(101̄0)-oriented ordered Ta₀.₅Nb₀.₅C surface (space group No. 166), slab thickness = 4.6 Å / DFT (PBE) / mean NN distance 2.058 angstrom / film thickness (nucleus to nucleus) 3.441 angstrom / shortest interatomic distance 2.015 angstrom
(101̄0)-oriented Re₂C surface (space group No. 194), slab thickness = 7.4 Å / DFT (PBE) / mean NN distance 2.106 angstrom / film thickness (nucleus to nucleus) 5.532 angstrom / shortest interatomic distance 2.077 angstrom
(010)-oriented ordered NbW₀.₅Mo₀.₅ surface (space group No. 35), slab thickness = 9.2 Å / DFT (PBE) / mean NN distance 2.739 angstrom / film thickness (nucleus to nucleus) 6.908 angstrom / shortest interatomic distance 2.699 angstrom
(100)-oriented ordered FeSe₀.₅Te₀.₅ surface (space group No. 59), slab thickness = 5.8 Å / DFT (PBEsol) / mean NN distance 2.359 angstrom / film thickness (nucleus to nucleus) 4.114 angstrom / shortest interatomic distance 2.280 angstrom
diantimony triselenide (space group No. 62), two-dimensional structure, layer count 4 / PBE+D3(BJ) / mean NN distance 2.680 angstrom / thickness between the outermost atoms 22.89 angstrom / average spacing between adjacent layers 5.892 angstrom
La, (0001) film, about 9 Å thick, with Sm for the outermost La / DFT (PBE) / mean NN distance 3.758 angstrom / thickness between the outermost atoms 6.128 angstrom / separation between a replacement atom and the closest atom in the rest of the thin film 3.758 angstrom
(001)-oriented rutile hafnium(IV) oxide surface, slab thickness = 9.7 Å / DFT (PBE) / mean NN distance 1.979 angstrom / film thickness (nucleus to nucleus) 8.177 angstrom / shortest interatomic distance 1.936 angstrom
(110)-oriented B2 AlPd surface (space group No. 221), slab thickness = 6.5 Å / DFT (PBEsol) / mean NN distance 2.589 angstrom / film thickness (nucleus to nucleus) 4.404 angstrom / shortest interatomic distance 2.538 angstrom
(0001)-oriented Fe₂Mn surface (space group No. 164), slab thickness = 7.3 Å / DFT (PBE) (remark: doubtful) / mean NN distance 2.313 angstrom / film thickness (nucleus to nucleus) 6.152 angstrom / shortest interatomic distance 2.215 angstrom
(100)-oriented GaNi₂Sb surface (space group No. 31), slab thickness = 3.7 Å / DFT (PBEsol) / mean NN distance 2.394 angstrom / film thickness (nucleus to nucleus) 2.994 angstrom / shortest interatomic distance 2.360 angstrom
TiGeSb (space group P4/nmm), (100) surface, 9.2 Å film / DFT (PBEsol) / mean NN distance 2.697 angstrom / film thickness (nucleus to nucleus) 7.451 angstrom / shortest interatomic distance 2.598 angstrom
rutile (titanium(IV) oxide), (001) face, slab thickness = 5.9 Å / DFT (PBEsol) / mean NN distance 1.787 angstrom / film thickness (nucleus to nucleus) 4.639 angstrom / shortest interatomic distance 1.766 angstrom